Calculated properties

Q: What does PBEsol give for hexagonal GdY (P-6m2)?
A: The unit cell dimension a is 3.565 Å, the cell parameter along the c axis is 5.650 Å, the D_calc is 6.574 g/cm3, the ⟨dNN⟩ is 3.495 Å and the average distance between Gd and its 12 nearest neighbours is 3.530 Å.

Q: What does PBE0@PBE give for monoclinic Cs₂H₂SeSO₈ (Pc)?
A: The calculated band-gap energy is 6.80 eV.